NaBa3RuO6 (R-3c) / HSE06 with independent particles, at long wavelengths / long-wave birefringence by independent particles on HSE06's bands 0.016 / long-wave refractive index by independent particles on HSE06's bands 2.09
AuTl2Sn3 (Cm) / DFT (r2SCAN) / shear modulus 10 GPa / Young's modulus 28 GPa
Mg2VRh5B2(100) surface (P4/mbm) / DFT (r2SCAN) / surface energy 2.15 J/m²
Sc2Fe3Ir (R-3m) / DFT (r2SCAN) / shear modulus 79 GPa / Young's modulus 200 GPa
lead-tin yellow type I (Pb2SnO4) (P42/mbc) / DFT (r2SCAN) / volume 17.6 Å³ per atom
Y2Ni4AlSi3 (P-4m2) / DFT-PBEsol / magnetic moment 0.00 μB per atom
Ti2CdC (P63/mmc), (0001) surface / DFT (r2SCAN) / surface energy 1.60 J/m²
Rh4Zn3Sb (I4/mmm) / DFT (r2SCAN) / shear modulus 85 GPa / Young's modulus 222 GPa
CsScW2O8 (P-3m1) / DFT (r2SCAN) / shear modulus 19 GPa / Young's modulus 48 GPa
double perovskite La2MnTiO6 / r2SCAN+U / density 6.19 g/cm³ / energy above competing phases -24 meV/atom
MgHg2Cd2Te5(11-20) surface (R3m) / r2SCAN+rVV10 / ionization energy 5.35 eV
Zr6ZnPb2 (P-62m) / DFT (r2SCAN) / magnetic moment 0.00 μB per atom